Computed values

At the PBE level, Cd4S3Se (P3m1) (-1% (0001) biaxial strain) shows a theoretical minimum direct band gap of 0.705 eV.